r²SCAN run on InGaZnO4 (amorphous, low density, 5.53 g/cm³), Zn atom (bonded to 4 O and 1 H; to 4 O without the defect; 2.19 Å from the defect) at interstitial H (charge -1; as H on metal; nearest metals Zn at 1.7 Å, Ga at 1.8 Å, Zn at 2.2 Å, Ga at 2.9 Å and Ga at 3.1 Å) (remark: such values missed their lab check; a learned potential made the glass; usually not the lowest form at this charge) finished: quadrupole coupling C_Q of ⁶⁷Zn = 9.0 MHz, field-gradient asymmetry η = 0.81